Calculated properties

Task: estimate the DFT-PBEsol result for the (11$\bar{2}$0) face of CoPtNi [P3m1] (3.9 Å thick film).
Answer: surface energy per unit area 2.4 J/m2

Task: estimate the SevenNet-l3i5 (machine-learned potential) result for the (10$\bar{1}$0) face of HfTaC$_{2}$ [R$\bar{3}$m] (5.5 Å thick film).
Answer: surface energy per unit area 3.5 J/m2

Q: What does SevenNet-0 (machine-learned potential) give for the (10-10) surface of ScNbInC [P63mc] (8.4 Å film)?
A: The surface energy per unit area is 1.7 J/m2.

Q: What does DFT (LDA) give for the (11$\bar{2}$0) face of ordered Ga$_{0.25}$Al$_{0.75}$P$_{0.75}$As$_{0.25}$ [R3m] (7.8 Å thick film)?
A: The surface energy per unit area is 1.0 J/m2.